Simulation summary

When ordered Zr0.5Ti0.5Si2 (Amm2) is calculated with PBE (remark: doubtful: it includes the strain energy of another functional's geometry), the ΔH_f is -0.60 eV/atom.

When Ga3AlIn2N6 (P31m) is calculated with PET-MAD-S 1.6 (machine-learned potential), the ΔH_f is -0.61 eV/atom.

When Hf4TaC5 (I4/m) is calculated with SCAN (remark: doubtful: it includes the strain energy of another functional's geometry), the ΔH_f is -1.03 eV/atom.

When Sc2O3 (R-3c) is calculated with AM05, the ΔH_f is -3.60 eV/atom. In the lab, Sc2O3 (Ia-3) shows a formation enthalpy of -1906.7 kJ/mol (298 K).

We ran r2SCAN+rVV10 on a 2D sheet of 3R-MoSSe (number of layers: 1) (remark: doubtful: it includes the strain energy of another functional's geometry) and found that its ΔH_f is -0.82 eV/atom.

We ran PW91 on ScIn2Al3N6 (Cm) (remark: doubtful: it includes the strain energy of another functional's geometry) and found that its ΔH_f is -1.07 eV/atom.

We ran PBE on L10 CoPt (remark: doubtful: it includes the strain energy of another functional's geometry) and found that its ΔH_f is -0.06 eV/atom.

When AuInTe2 (P3m1) is calculated with LDA (remark: doubtful: it includes the strain energy of another functional's geometry), the ΔH_f is 0.02 eV/atom.

We ran PBEsol on Cd2Mg6Hg2S8TeSe (Pm) and found that its ΔH_f is -0.93 eV/atom.

When Pd6Si2Ge (P-6) is calculated with MACE-MPA-0 (machine-learned potential), the ΔH_f is -0.65 eV/atom.

We ran WC on Co3Tc (Pm-3m) and found that its ΔH_f is 0.11 eV/atom.

When GaAlAs2 (Pmn21) is calculated with PBE (remark: doubtful: it includes the strain energy of another functional's geometry), the ΔH_f is -0.41 eV/atom.

We ran revPBE+D3(BJ) on Hg2ZnTe3 (Imm2) (remark: doubtful: it includes the strain energy of another functional's geometry) and found that its ΔH_f is -0.13 eV/atom.

When a 2D sheet of ordered In0.5Ga0.5Se (P6_3mc) (number of layers: 1) is calculated with SevenNet-l3i5+D3(BJ) (machine-learned potential), the ΔH_f is -0.43 eV/atom.

When MgCdZn2Si2O8 (C2) is calculated with PBEsol, the ΔH_f is -2.20 eV/atom.

When FeCu4Al5 (P4/mmm) is calculated with PBEsol, the ΔH_f is -0.25 eV/atom.

We ran MACE-MPA-0 (machine-learned potential) on Sn4S5TeSe2 (Cm) and found that its ΔH_f is -0.33 eV/atom.

We ran WC on Hf4CN2 (I4/mmm) (remark: doubtful: it includes the strain energy of another functional's geometry) and found that its ΔH_f is -1.55 eV/atom.

When Mo2C (Pbcn) is calculated with optB88-vdW (remark: doubtful: it includes the strain energy of another functional's geometry), the ΔH_f is -0.19 eV/atom. Experiment gives it a formation enthalpy of -0.181 eV/atom (orthorhombic, 298 K).

When Cd6TeS3Se2 (Cm) is calculated with SevenNet-l3i5 (machine-learned potential), the ΔH_f is -0.59 eV/atom.

We ran SCAN on a sheet of BN (P-6m2) (1 layer) (remark: doubtful: it includes the strain energy of another functional's geometry) and found that its ΔH_f is -1.43 eV/atom.

We ran PBE on Pb3Ge8Si3 (Cm) and found that its ΔH_f is 0.17 eV/atom.

We ran LDA on a sheet of Janus SnSSe (P3m1) (1 layer) (remark: doubtful: it includes the strain energy of another functional's geometry) and found that its ΔH_f is -0.36 eV/atom.

When MgPb4Se3Te2 (Cm) is calculated with SevenNet-0 (machine-learned potential), the ΔH_f is -0.60 eV/atom.

We ran r2SCAN on Si8C7Ge (Pm) (remark: doubtful: it includes the strain energy of another functional's geometry) and found that its ΔH_f is -0.08 eV/atom.

We ran PBE on CuAgAl2S4 (I-4) and found that its ΔH_f is -0.78 eV/atom.

When Al3Ag (Pm-3m) is calculated with MACE-MPA-0 (machine-learned potential), the ΔH_f is 0.04 eV/atom.

We ran r2SCAN on ordered GeS0.25Te0.75 (Cm) and found that its ΔH_f is -0.05 eV/atom.

We ran SevenNet-l3i5 (machine-learned potential) on ScAlO3 (Cm) and found that its ΔH_f is -3.15 eV/atom.

We ran LDA on RuSe2 (Pa-3) (remark: doubtful: it includes the strain energy of another functional's geometry) and found that its ΔH_f is -0.50 eV/atom. As measured, it has a formation enthalpy of -170.55 kJ/mol.

We ran PBE on Y2Sc2InGa2N7 (Imm2) (remark: doubtful: it includes the strain energy of another functional's geometry) and found that its ΔH_f is -0.91 eV/atom.

We ran r2SCAN on Hf2SnS6 (C2/m) (remark: doubtful: it includes the strain energy of another functional's geometry) and found that its ΔH_f is -1.36 eV/atom.